First-principles data

CuInTeS (Cc)
functional: SCAN0
remark: doubtful: it includes the strain energy of another functional's geometry
energy of mixing ΔE_mix (reference states: CuInS2 and CuInTe2, both in space group I-42d): 29.82 meV/atom